DFT results

Calculations on Sb-doped rutile GeO₂ (P42/mnm) with 4.17% of the Ge sites substituted (1.5×10²¹ cm⁻³) (periodic neutral impurities, r2SCAN lattice of the undoped host, spin-orbit coupling neglected) with HSE06 on r2SCAN geometries (remark: not checked against measurements) yield an energy shift of the top of the valence band on doping, with the cores of the host atoms lined up of -0.072 eV, an unfolded spectral weight of the valence band maximum of 99 %, a percentage contribution of antimony to the valence band maximum (VBM) of 0.0 %, a doping-induced conduction band edge shift (aligned at the host cores) of -0.265 eV, an unfolded weight at the conduction band edge Ec of 98 % and a proportion of the CBM wavefunction residing on Sb of 6.0 %.
Calculations on V_C near the nitrided SiO₂/4H-SiC interface on the polar faces (6.4 Å into the 4H-SiC from interface 1, the Si face, (0001), of 4H-SiC against nitrided SiO2, at a site bonded to 4 Si, Fermi level at the VBM of 4H-SiC, against graphite) with HISS (remark: one site in one model; not checked against measurements) yield a defect formation energy in charge state +2 of 1.37 eV, a defect formation energy in charge state +1 of 3.15 eV, a defect formation energy in charge state 0 of 5.01 eV, a defect formation energy in charge state -1 of 8.15 eV and a defect formation energy in charge state -2 of 11.44 eV.
Calculations on the reaction HCOOH* → HCO* + OH* on Ru(10-15) precovered with 2.4 Me-amd per nm² (1.69 nm² cell, Me-amd: N,N'-dimethylacetamidinate) with optB88-vdW//rev-vdW-DF2 (remark: not checked against measurements; an adsorbed state may be short-lived) yield a ΔrE for separately adsorbed species of -0.90 eV.
With DD-r2SCAN, we obtain for Be on Si's site next to Ti on Si's site in 4H-SiC (P63mc) (on the hexagonal site of Si and the quasi-cubic site of Si, net spin 2 μB at charge 0 and 1 μB at charge -1) (remark: the spin is unsure; such values missed their lab check) a vertical emission energy for radiative electron capture at charge state 0 of 2.40 eV, a vertical excitation energy from the defect level to the CBM, initial charge state -1 of 3.30 eV, a photon energy of vertical emission on hole capture at charge -1, if radiative of 0.21 eV and a vertical photoionisation energy for hole release from charge state 0 of 1.10 eV.